Mg2SSe [P4/mmm], ε_[110] = +1.5%, uniaxial | DFT-PBEsol (remark: without LO-TO splitting) | ω_max(Γ) 270 cm-1
Cd4HgS2Te3 [Cm], -2% biaxial strain in the (100) plane | DFT-PBE | strain-induced change in total energy 5.338 meV per atom | average in-plane normal stress (+ tensile, − compressive) -1.247 GPa